monoclinic Hf2Ta4C5 (#12), carbon-site silicon (SiC) (next to 6 Hf), 1 in 15
functional: r²SCAN
substitution energy: 1.73 eV

tetragonal La2Ag3GaAl4 (#115), gallium-site lead (PbGa), 1 in 4
functional: r²SCAN
substitution energy: 0.58 eV

tetragonal Mg2InBi (#123), bismuth-site tin (SnBi), 1 in 8
functional: PET-MAD-S 1.6 (machine-learned potential)
substitution energy: -0.08 eV

monoclinic ZrGe2O6 (#15), zirconium-site lanthanum (LaZr), 1 in 4
functional: r2SCAN+D3(BJ)
substitution energy: 3.24 eV

Cu2GaAlO4 (Imm2), Pb substituting for Cu (site 2 of 3), 1 in 8
functional: r²SCAN
substitution energy: 1.46 eV

hexagonal Ca5Ir3O12 (#189), iridium-site iron (FeIr), 1 in 6
functional: r²SCAN
remark: doubtful: the cells may be in different spin or electronic states, so their differences needn't come from the stated change
substitution energy: -2.47 eV

rhombohedral Ga2Al3N3P2 (#160), phosphorus-site germanium (GeP) (next to 1 Al and 3 Ga), 1 in 8
functional: PET-OMAD-S (machine-learned potential)
substitution energy: 1.27 eV

orthorhombic CaCu2O3 (#59), calcium-site magnesium (MgCa), 1 in 8
functional: HSE06
remark: doubtful: it includes the strain energy of another functional's geometry
substitution energy: 0.90 eV

Ga2S2Te, As substituting for Te in a sheet, 1 in 12
functional: rev-vdW-DF2
remark: doubtful: it includes the strain energy of another functional's geometry
substitution energy: 0.14 eV

hexagonal NbMoCN (#187), molybdenum-site antimony (SbMo), 1 in 8
functional: HSE06
substitution energy: 5.49 eV

LiNbO3-type magnesium metatitanate, magnesium-site zinc (ZnMg), 1 in 8
functional: HSE06
substitution energy: 2.85 eV

Cs2NaTlF6 (Fm-3m), Au substituting for Tl, 1 in 4
functional: r²SCAN
substitution energy: 3.79 eV

rhombohedral ordered W0.125Mo0.875 (#166), molybdenum-site manganese (MnMo) (site 1 of 3), 1 in 28
functional: GGA-PBEsol
substitution energy: 0.52 eV

monoclinic Sr2MgPoO6 (#12), polonium-site tellurium (TePo), 1 in 4
functional: r²SCAN
remark: doubtful
substitution energy: -2.46 eV

B35 iron germanide, germanium-site rhenium (ReGe) (site 2 of 2), 1 in 18
functional: PET-OMat-S (machine-learned potential)
substitution energy: 1.86 eV

GaB2P3 (P3m1), Zn substituting for Ga (site 1 of 2), 1 in 8
functional: r2SCAN+D3(BJ)+SOC
substitution energy: -0.03 eV

Hf4RhAu (P4/mmm), Ti substituting for Hf (13-fold site), 1 in 16
functional: optPBE-vdW
substitution energy: 0.23 eV

YRh5SnP2 (P4/mmm), Si substituting for Sn, 1 in 4
functional: r²SCAN
substitution energy: 0.43 eV

monoclinic Cu2Ga2STe3 (#5), copper-site mercury (HgCu), 1 in 8
functional: HSE06
remark: doubtful: it includes the strain energy of another functional's geometry
substitution energy: 1.62 eV

kesterite-type CZGS, zinc-site calcium (CaZn), 1 in 5
functional: PET-OMat-S (machine-learned potential)
substitution energy: -1.73 eV

Mg2SiO4 (P-3m1), Fe substituting for Si, 1 in 6
functional: HSE06
remark: doubtful: it includes the strain energy of another functional's geometry
substitution energy: 6.38 eV

SC16 GaAs (Pa-3), Pb substituting for Ga, 1 in 16
functional: r²SCAN
substitution energy: 1.27 eV

monoclinic NaO4I (#15), sodium-site magnesium (MgNa), 1 in 4
functional: GGA-PBEsol
substitution energy: -1.32 eV

hexagonal TaMoRu3Pt3 (#187), platinum-site palladium (PdPt), 1 in 9
functional: LDA
remark: doubtful: it includes the strain energy of another functional's geometry
substitution energy: 0.46 eV

orthorhombic In2Ga3AlAs6 (#25), arsenic-site selenium (SeAs) (site 4 of 4), 1 in 12
functional: LDA
remark: doubtful: it includes the strain energy of another functional's geometry
substitution energy: 0.02 eV

monoclinic Ga2AlAs3 (#9), arsenic-site carbon (CAs) (site 3 of 3), 1 in 24
functional: HSE06
remark: doubtful: it includes the strain energy of another functional's geometry
substitution energy: 3.06 eV

Mn5Al8 (R3m), Ni substituting for Mn (next to 8 Al and 4 Mn), 1 in 10
functional: r²SCAN
remark: doubtful
substitution energy: -0.44 eV

Pb5S2Se2Te (Cm), Sn substituting for Pb (next to 3 S and 3 Se), 1 in 15
functional: GGA-PBEsol
substitution energy: 0.23 eV

tetragonal Th2Pd2In (#127), indium-site magnesium (MgIn), 1 in 6
functional: r²SCAN
substitution energy: 0.76 eV

stishovite (silicon dioxide), silicon-site arsenic (AsSi), 1 in 8
functional: HSE06
remark: doubtful: it includes the strain energy of another functional's geometry
substitution energy: 7.59 eV

L21 HoCu2In, copper-site manganese (MnCu), 1 in 16
functional: GGA-PBEsol
remark: doubtful: the cells may be in different spin or electronic states, so their differences needn't come from the stated change
substitution energy: 0.74 eV

CaC2-type yttrium dicarbide, carbon-site bromine (BrC), 1 in 16
functional: LDA
remark: doubtful: it includes the strain energy of another functional's geometry
substitution energy: 2.26 eV